DFT results

formula; symmetry; system; method; remark; result
InBi; P-6m2; -2% uniaxial strain along [0001]; hybrid DFT (HSE06); -; calculated electronic band gap 0.00 eV
Na2H16SO12; P-1; -; HSE06+D3; -; first-shell Na bond distance (max.) 2.597 angstrom
trigonal SnGe2STe2; P-3m1, #164; external pressure of 1 GPa; hybrid DFT (HSE06); doubtful; density of states within about 0.2 eV of the Fermi energy 0.015 states/eV per atom
Sn5Ge10Si; P3m1; -; MACE-MPA-0 (machine-learned potential); -; formation energy 0.07 eV/atom
tetragonal CaNi2Sb2; I4/mmm, #139; in the unit cell of SrNi2Sb2; DFT (LDA); -; density of states within about 0.2 eV of the Fermi energy 0.491 states/eV per atom
orthorhombic CaLaY2Te4; Imma, #74; Imma chemical order, 62% hetero-pairs; hybrid DFT (HSE06); doubtful: it includes the strain energy of another functional's geometry; formation energy -1.64 eV/atom
orthorhombic Ca3GeO; Imma, #74; +2% strain applied along the [100] axis; r2SCAN+D3(BJ)-ATM; -; "E_strained − E_unstrained 3.231 meV atom⁻¹; uniaxial stress (tension positive) 2.489 GPa"
monoclinic C2N2O6Se2; C2/c, #15; -; MACE-MPA-0+D3(BJ) (machine-learned potential); doubtful: it relaxed to a cell whose proportions differ from the given one's by over 8%; atomic volume 16.2 Å^3/atom
trigonal In3Ag2Co2Sb3; P3m1, #156; -3.6% strain applied along the [1-100] axis; r2SCAN+SOC; -; atomic volume 21.1 Å^3/atom
orthorhombic NbFePd4; Cmmm, #65; -; DFT (PBEsol); -; "unit-cell edge length a 3.858 angstrom; b lattice parameter 11.56 angstrom; lattice parameter c 3.871 angstrom; density ρ 11.05 g cm⁻³; average nearest-neighbor distance 2.674 angstrom"
C15 YNi2; -; -; DFT (PBEsol); -; lowest ω_opt(Γ) (< 0 if imaginary) 131.9 cm⁻¹
Nb2WReS8; Pmm2; -; DFT (LDA); doubtful: it includes the strain energy of another functional's geometry; formation energy -0.97 eV/atom